Task: estimate the r²SCAN + transition-state theory result for hydrogen interstitial (H_i) in amorphous In-Zn oxide with In:Zn = 5:1 (174-atom cell, configuration 6) (remark: a learned potential made the glass; the activation energy is too high, to judge by measurements).
Answer: log10 of the defect's diffusivity in cm²/s (charge +1, at 100 °C) -18.6, log10 of the defect's diffusivity in cm²/s (charge +1, at 200 °C) -14.9, log10 of the defect's diffusivity in cm²/s (charge +1, at 300 °C) -12.5 and log10 of the defect's diffusivity in cm²/s (charge +1, at 400 °C) -10.7

Task: estimate the RPBE//rev-vdW-DF2 result for adsorbed cyclo[CCH2CH2CHCHCH2CH2CH] on the Al-terminated θ-CuAl2(001) surface (remark: the same calculation in rev-vdW-DF2 missed its lab check).
Answer: formation energy (against CH4(g) and H2(g)) 9.50 eV

Q: What does CCSD(T)//ωB97X-D3(BJ) give for TiOI → TiI + O (gas phase) (remark: not checked against measurements; some of this molecule's thresholds have a large triples correction)?
A: The bond dissociation energy at 0 K is 7.33 eV.

Q: What does optB88-vdW//rev-vdW-DF2 give for Al(C2H5)2F* → Al(C2H5)F* + C2H5* on Al-terminated γ-TiAl(110) (remark: the same calculation in rev-vdW-DF2 missed its lab check)?
A: The activation barrier from the adsorbed reactant is 0.05 eV and the energy of the transition state relative to the gas-phase reactant is -1.56 eV.